Computed values

r²SCAN gives a neutral Ti-on-As antisite (next to 3 Ti and 3 Zr) in Zr3TiSb2As2 (P3m1) (32-atom cell) a near-Fermi-level density of states (DOS, window half-width ≈ 0.4 eV) of 0.546 states/eV per atom.
GGA-PBEsol gives the (100) surface of YbNi2P2 (I4/mmm) (7.7 Å film) a γ_surf of 1.68 J/m2.
HSE06+D3 predicts that YFBr2 (P63/mmc) has a calculated minimum vertical band gap of 5.115 eV.
HISS predicts that the PdBaO3(11-20) surface (P63mc) (slab thickness = 11.3 Å) has an ionisation energy of 6.66 eV.
r²SCAN predicts that a neutral In vacancy in Mg3ZnIn2 (P4/mmm) (24-atom cell, from the pure elements) has a formation energy of 0.92 eV.
r²SCAN gives Cu2AgRu (P3m1) (remark: doubtful) a second-order elastic constant C44 of 41.65 GPa, a Poisson's ratio (Voigt–Reuss–Hill average) of 0.341, a polycrystalline longitudinal sound velocity of 4.865 km s⁻¹, a transverse acoustic velocity vT in polycrystalline form of 2.392 km s⁻¹ and a Debye temperature derived from elastic moduli of 334.2 K.
GGA-PBEsol predicts that Pd substituting for Rh in LaRhSb2 (C2/m) (1 in 8) has a near-Fermi-level density of states (DOS, window half-width ≈ 0.4 eV) of 0.715 states/eV per atom.
r²SCAN gives a neutral Ru vacancy (VRu) (site 1 of 3) in Ru3W3NbTa5 (Pm) (supercell size: 24 atoms) (remark: doubtful: the average over energy may be far from the value at the Fermi level itself, and can even change the other way) a near-Fermi-level density of states (DOS, window half-width ≈ 0.4 eV) of 0.439 states/eV per atom.
rVV10 gives a neutral Te interstitial (Te_i) in VMo2WTe8 (P3m1) (relative to the pure elements, supercell of 36 atoms) (remark: doubtful: the cells may differ in a second way, such as a distortion that only some of them made, so their differences needn't come from the stated change) a formation energy of 1.91 eV.
GGA-PBEsol gives the Sn2Al2La3(100) surface (Immm) (slab thickness = 4.4 Å) a γ_surf of 1.10 J/m2.
HSE12s predicts that InPd3 (Pm-3m) has a near-Fermi-level density of states (DOS, window half-width ≈ 0.4 eV) of 0.472 states/eV per atom.
r2SCAN+D3(BJ) gives neutral antisite S on the Se sublattice (SSe) (site 2 of 7) in Pt2Ti2SSe7 (P3m1) (relative to the pure elements, supercell of 36 atoms) a formation energy of -0.32 eV.